r2SCAN+U predicts that SrMn3(PO4)3 in Imma, no. 74 has a K0 of 106 GPa.
DFT (r2SCAN) predicts that Os2Si in Pnma, no. 62 has a K0 of 333 GPa.
r2SCAN+rVV10 gives FeIn3Al8Sb12 in P1, no. 1 a K0 of 54 GPa.
r2SCAN+U predicts that Cu20O8(AsO4)7(SO4) in P1, no. 1 has a K0 of 88 GPa.
DFT (r2SCAN) gives TiHg in P4/mmm, no. 123 a K0 of 113 GPa.
DFT (r2SCAN) gives CrIrO4 in I41md, no. 109 a K0 of 253 GPa.
r2SCAN+rVV10 predicts that Cu3Au-type ScIr3 has a K0 of 274 GPa.
DFT (r2SCAN) gives Sc6Mg2O in Fm-3m, no. 225 a K0 of 65 GPa.
r2SCAN+rVV10 predicts that Sr3CuAu2 in Pnma, no. 62 has a K0 of 39 GPa.
DFT (r2SCAN) predicts that Tb2Ni2Sn in Immm, no. 71 has a K0 of 97 GPa.
DFT (r2SCAN) gives Nd3Zn4Si4 in Immm, no. 71 a K0 of 92 GPa.
DFT (r2SCAN) gives BiSc3S6 in Pnma, no. 62 a K0 of 61 GPa.
DFT (r2SCAN) gives BaZnF4 in Cmc21 a K0 of 62 GPa.
DFT (r2SCAN) predicts that Ti3PdO in I4/mcm, no. 140 has a K0 of 175 GPa.
r2SCAN+rVV10 gives MgB2C2 in Pnnm a K0 of 148 GPa.
DFT-PBEsol predicts that Ti2CN in R-3m, no. 166 has a K0 of 286 GPa.